Formula	Symmetry	System	Theory	Remark	Result
tetragonal Tl₂MgSnTe₄(110) slab	#121	-	r2SCAN+rVV10	-	IP 4.64 eV
rhombohedral ordered ZnSe₀.₅S₀.₅	#160	-	r2SCAN+rVV10	-	net magnetic moment μ 0.00 μB per atom
orthorhombic LaYO3	Pnma	-	DFT (r2SCAN)	-	bulk modulus B 144 GPa
tetragonal BeSiS₃	#122	-	r2SCAN+rVV10	-	density 2.48 g/cc; energy above the lowest-energy combination of other phases 42 meV per atom; cohesive energy 4.49 eV atom⁻¹
trigonal thorium molybdate	#164	-	DFT (r2SCAN)	-	shear modulus G 11 GPa; Young's modulus E 29 GPa
hexagonal NaReN₂	#194	temperature: 300	DFT (r2SCAN)	-	κ_L,c(300 K) from DFT (r2SCAN) + phonon BTE 8.95 W/(m K)
Ga7GeAs3S4	R3m	-	r2SCAN+rVV10	-	volume per atom 22.4 Å^3/atom
trigonal TlNi₃ScHf₃Te₈	#156	-	Boltzmann equation in the hybrid HSE06+D3	without scattering by electrons	orientation-averaged phonon thermal conductivity at 300 K calculated with the HSE06 hybrid functional 3.26 W/(m K)
tetragonal Ag₂ZnGeTe₄	#82	-	HSE06+D3	-	E_form -0.18 eV atom⁻¹
TaVMn2	Fm-3m	-	DFT (r2SCAN)	-	bulk modulus B 253 GPa
triclinic TlLa₂VMo₂O₁₂	#2	-	DFT (r2SCAN)	-	E_form -2.72 eV atom⁻¹
Ti(TeO3)2	P21	-	r2SCAN+rVV10	-	orientation-averaged dn/dp 34.33 10⁻³ per GPa; highest photoelastic stress coefficient 30.83 per TPa; maximum acousto-optic figure of merit M_2 for longitudinal waves 89.10 10⁻¹⁵ s³/kg; maximum n⁷p²/(ρv) for Brillouin scattering 1433.4 10⁻⁹ m² s/kg